compound & space group & system & method & remark & result \\
\hline
Zn$_{3}$S$_{2}$Te & P3m1 & - & DFT (LDA) & - & hole mass (harmonic mean over directions) 0.236 m_e; shear modulus (Hill average) 28.55 GPa; Young's modulus (Hill average) 76.51 GPa; elastic constant C11 126.1 GPa; elastic constant C12 58.91 GPa \\
HfSe$_{2}$ & - & two-dimensional (2D) nanosheet & DFT (LDA) & - & electron affinity 5.24 eV \\
tetragonal SrZrO$_{3}$ & - & - & DFT-PBE & - & computed band gap 3.64 eV \\
TiMoSi$_{4}$ & Amm2 & - & DFT-PBE & - & lattice constant a 3.564 Å; lattice constant b 3.485 Å; lattice constant c 13.81 Å; density 4.959 g/cm³; mean distance to the nearest neighbour 2.499 Å; shortest distance from Mo to its first shell of neighbours 2.607 Å \\
GaAlAs2 & P-4m2 & -4.5% biaxial strain in the (001) plane & DFT-PBEsol & without LO-TO splitting & top optical phonon 414 cm⁻¹ \\
Co3NiSi8 & C2/m & -0.5% uniaxial strain along [010] & GFN1-xTB (tight binding) & - & volume 13.9 Å³ per atom \\
ordered Sn$_{0.2}$Si$_{0.8}$ & R3m & (0001) in-plane biaxial strain of +0.75% & DFT-PBEsol & - & volume 22.9 Å³ per atom \\
Ni3CoB4 & Pm & - & DFT-PBE & - & density of states within about 0.2 eV of the Fermi level 0.529 states/eV per atom \\